interstitial H at the asymmetric 52.2° grain boundary (3 -4 0)/(2 -11 10) (Σ75) in fcc Cu, site ranked 3 of 151 from the most stable by a learned potential, 1.04 solute atoms per nm²
functional: RPBE
remark: not checked against measurements; may depend on the cell's size
segregation energy, E_seg = E(segregated) − E(most stable site in bulk Cu): -0.21 eV